At the r2SCAN ΔSCF on r2SCAN+rVV10 geometries level, an F atom (in F5W; bonded to W, and to Zr of the surface; F-W 2.06 Å, F-surface Zr 2.19 Å) of reacted WF6 (split into F5W (on O and Zr) and F (on Zr)) on bare (-111) surface of monoclinic ZrO2 (surface concentration Γ = 0.75 nm⁻²) (remark: its lab check passed, but had no case like this; other products may be lower) shows a F 1s binding energy (referenced to the vacuum level of the adsorbate-free surface, calibrated to one measured line) of 690.28 eV. At the RPBE//r2SCAN+rVV10 level, the reaction ScCl2* + F* → Sc vacancy + ScFCl2(g) at a top Sc atom (originally bonded to 6 F) on six-coordinated surface site of ScF3(100) (cell area 1.62 nm²) (remark: not checked against measurements; includes a rearrangement of the surface; the vacancy's form may be peculiar to r2SCAN+rVV10) shows an E_des(etch product) of 3.57 eV. At the DD-RSH-CAM level, Zr at the Hf position in CdI2-type hafnium disulfide shows a shortest Zr–S separation, defect charge 0 of 2.54 angstrom and an off-center displacement of Zr (charge state 0) of 0.00 angstrom. At the rev-vdW-DF2//r2SCAN+rVV10 level, the reaction C3H9OSi* + H2 → C3H10OSi + H* at a full inhibitor layer of (dimethylamino)trimethylsilane (bound by SiMe3(NMe2) + H* → SiC3H9* + C2H7N; 3.9 per nm²) on amorphous Ta2O5 with 4.7×10¹⁴ OH/cm² (supercell area of 1.27 nm²) (remark: r2SCAN+rVV10 missed its lab check on layers' densities and losses; one patch of a glass that a learned potential made; the slab has a lower form) shows a reaction barrier from the adsorbed state of 1.62 eV, a transition-state energy referenced to the reactants at infinite separation of 1.55 eV, a ΔE_rxn (separated reactants → adsorbed products) of 1.52 eV, a reaction energy to the fully separated products, referenced to the separated reactants of 1.90 eV, an overall reaction energy, separated reactants to separated products (annealed surface) of 1.38 eV and an E_des of the gaseous product of 0.37 eV. At the rev-vdW-DF2 level, an ordered monolayer of the thiol C18H38S (R-SH → RS* + H*, R = octadecyl, H* on a surface anion) on bare rutile SnO2(110) (molecular coverage 3.11 nm⁻², 2 per periodic cell) (remark: this kind of calculation missed its lab check; sensitive to the slab's thickness; such tilts were far too large) shows an average tail tilt angle from the surface normal of 59 degrees. At the LC-ωPBE-D3(BJ)/SMD//B3LYP-D4 level, Si–Br bond cleavage in SiH3-Br by F⁻ in aqueous solution (associative attack at 1 molar etchant, with 3 more water molecules included explicitly) (remark: this method missed its lab check; rough, as its top isn't a saddle) shows a Gibbs free energy barrier at 25 °C (largest rise from the reactants or any preceding minimum) of 30.8 kJ mol⁻¹ and a log10 of the Eyring rate constant per bond (s⁻¹) at 25 °C and 1 M etchant of 7.4. According to r2SCAN+rVV10, initially bare Ag(100), after adsorbing 3.0 Br per nm² (1.33 nm² cell) has a Q_Bader (mean) of added Br bound to 4 Ag of -0.47 e and a d_Br-Ag (avg.), added Br bound to 4 Ag of 2.828 angstrom. At the rev-vdW-DF2 on r2SCAN+rVV10 geometries level, one triplet O2 molecule in Al2SiO5 glass (at one cell's bottleneck, in a ring of 2 Al, 3 Si and 5 O atoms, centred 1.64 Å from the nearest atom of the undisturbed glass, closest contact O to Al 2.01 Å) (remark: not checked against measurements; a learned potential made the glass; the search can miss sites where the gas takes an electron or reacts) shows a percolation barrier for permeation through the glass, measured from the free gas of 2.57 eV and an E_a for diffusion (highest transition state on the easiest route through the glass vs. the most stable site) of 2.04 eV.